DFT results

Q: What does HISS give for a Si vacancy near the interface of HfSiO4 on Si(001) (0.4 Å into the Si from interface 1, the upper (001) face of Si against HfSiO4, at a site bonded to 2 O + 2 Si) (remark: one site in one model; shallow levels aren't counted; includes a wider rearrangement of the stack)?
A: The thermodynamically stable charge state across the entire band gap of Si is 0.00 e.